Fe2Al (Fd-3m)
functional: GGA-PBEsol
E_f: -0.13 eV atom⁻¹

Zn4SeSTe2 (P3m1), 1 + 1 superlattice
functional: PET-OMat-S (machine-learned potential)
E_f: -0.57 eV atom⁻¹

VNbSc2Si4 (Pm), 1 + 1 superlattice
functional: optB88-vdW
E_f: -0.61 eV atom⁻¹

Zr2CN (P4/nmm)
functional: MACE-MPA-0 (machine-learned potential)
E_f: -1.35 eV atom⁻¹

PbSnSTe (R3m)
functional: PET-MAD-S 1.6 (machine-learned potential)
E_f: -0.45 eV atom⁻¹

PdPtSi2 (Pmc21)
functional: PET-OMAD-S (machine-learned potential)
E_f: -0.68 eV atom⁻¹

Mo2NbNi (Fm-3m)
functional: GGA-PBE
E_f: 0.21 eV atom⁻¹

CsAuO (Cmcm)
functional: r²SCAN
E_f: -0.94 eV atom⁻¹

ZrHfCN (C2/m), 1 + 1 superlattice
functional: GGA-PBEsol
E_f: -1.52 eV atom⁻¹

Hf3Zr3C2N2 (R32), 1 + 1 superlattice
functional: GGA-PBEsol
E_f: -1.17 eV atom⁻¹

V4C2AsP (P-6m2), 1 + 1 superlattice
functional: MS2
remark: doubtful: it includes the strain energy of another functional's geometry
E_f: -0.62 eV atom⁻¹

Mo2NbW (Fm-3m)
functional: GGA-PBE
E_f: -0.11 eV atom⁻¹

HfSnS2Se2 (P3m1)
functional: DFT-LDA
remark: doubtful: it includes the strain energy of another functional's geometry
E_f: -1.07 eV atom⁻¹

ScNbO4 (Cmmm)
functional: WC
remark: doubtful: it includes the strain energy of another functional's geometry
E_f: -3.11 eV atom⁻¹

Sn2Ge2SeSTe2 (Pm), 1 + 1 superlattice
functional: rev-vdW-DF2
E_f: -0.24 eV atom⁻¹

NbHfCN (P3m1)
functional: r2SCAN+rVV10
E_f: -1.30 eV atom⁻¹

Ti2LaKO6 (Pmm2)
functional: GGA-PBE
remark: doubtful: it includes the strain energy of another functional's geometry
E_f: -3.02 eV atom⁻¹

Cd4TeSSe2 (P3m1), 1 + 1 superlattice
functional: PBE+D3(BJ)
E_f: -0.51 eV atom⁻¹

IrNiCu2 (P3m1)
functional: r²SCAN
remark: doubtful: it includes the strain energy of another functional's geometry
E_f: 0.08 eV atom⁻¹

C15 Al2Ca (Fd-3m)
functional: r2SCAN+rVV10
remark: doubtful: it includes the strain energy of another functional's geometry
E_f: -0.36 eV atom⁻¹
measured: formation enthalpy = -100 kJ/mol

Zn2MgCdSe2S2 (P3m1), 2 + 2 superlattice
functional: GGA-PBEsol
E_f: -0.81 eV atom⁻¹

W2Al (Fmmm)
functional: r2SCAN+rVV10
remark: doubtful: it includes the strain energy of another functional's geometry
E_f: 0.02 eV atom⁻¹

Ti2ZrHfN4 (P2/m), 2 + 2 superlattice
functional: MACE-MPA-0 (machine-learned potential)
E_f: -1.74 eV atom⁻¹

PbCdSeS (R3m)
functional: r²SCAN
E_f: -0.66 eV atom⁻¹

Ga3AlP2Sb2 (Cm)
functional: PW91
remark: doubtful: it includes the strain energy of another functional's geometry
E_f: -0.24 eV atom⁻¹

PtPdTe2 (P21/m)
functional: PET-OMAD-S (machine-learned potential)
E_f: -0.28 eV atom⁻¹

ZnCdHg4S2Te4 (P3m1), 1 + 1 superlattice
functional: PET-MAD-S 1.6 (machine-learned potential)
E_f: -0.32 eV atom⁻¹

NbWMo (Fmm2)
functional: SevenNet-l3i5 (machine-learned potential)
E_f: -0.09 eV atom⁻¹

TiHfCO (R3m)
functional: r²SCAN
E_f: -1.98 eV atom⁻¹

WFe (P4/mmm), 3 + 3 superlattice
functional: RPBE
remark: doubtful: it includes the strain energy of another functional's geometry
E_f: 0.12 eV atom⁻¹

Al2GaInO6 (Cm), 1 + 1 superlattice
functional: SevenNet-0 (machine-learned potential)
E_f: -2.35 eV atom⁻¹

WMnSi2 (Amm2)
functional: r2SCAN+rVV10
remark: doubtful: it includes the strain energy of another functional's geometry
E_f: 0.04 eV atom⁻¹